Calculated properties

[r²SCAN] Sc3IrC4(001) [Immm], terminated by Sc over 2 C: E_surf = 2.02 J/m²
[r²SCAN+rVV10] RbBa4Sb3O(112) [I4/mcm], terminated by half a plane of Rb2O2 over Ba: E_surf = 0.50 J/m²
[r²SCAN] strontium hexafluorozirconate(110) [Cmme], terminated by F over F and F: E_surf = 0.46 J/m²
[r²SCAN+rVV10] C7H9BrCuN(110) [C2/c], terminated by half a plane of H over H (out of CH), CH (out of C2H), H, H, half a plane of C, C, C (out of C2H), C (out of CH), 3 H, C, half a plane of H and C: E_surf = 0.13 J/m²
[r²SCAN+rVV10] Ba3Hf2S7(100) [I4/mmm], terminated by Ba3Hf2S7 over Ba3Hf2S7: E_surf = 0.66 J/m²
[r²SCAN+U] Tutton salt Cs2Cr(SO4)2·6H2O(10-2), terminated by H over O, half a plane of H, half a plane of H, H and O: E_surf = 0.19 J/m²
[r²SCAN] La2InGa(100) [P4/mmm], terminated by half a plane of InGa over 2 La: E_surf = 1.09 J/m²
[r²SCAN] HfTiN2(10-14) [R-3m], terminated by HfTiN2 over HfTiN2: E_surf = 1.56 J/m²
[r²SCAN] Nb4WMo3 [P4/mmm], (110) surface, ending in Nb4WMo3 over Nb4WMo3: E_surf = 2.79 J/m²
[r²SCAN] PTO(110) [P2/c], terminated by O over PbTi: E_surf = 0.60 J/m²
[r²SCAN] Pd5B2(001) [C2/c], terminated by B (out of PdB) over Pd (out of PdB) and Pd: E_surf = 1.86 J/m²
[r²SCAN+U] Ni4Nb2O9(100) [Pbcn], terminated by Ni2O2 over O: E_surf = 1.18 J/m²
[r²SCAN+U] Ca2BiFeO6(110) [C2/m], terminated by half a plane of Bi over O: E_surf = 1.09 J/m²
[r²SCAN] L12 Ni3Pt(111) [Pm-3m], terminated by Ni3Pt over Ni3Pt: E_surf = 1.86 J/m²
[r²SCAN] Ruddlesden-Popper barium orthostannate(100), terminated by Ba2SnO4 over Ba2SnO4: E_surf = 0.99 J/m²
[r²SCAN] SrMn2As2(103) [I4/mmm], terminated by Mn over As: E_surf = 0.64 J/m²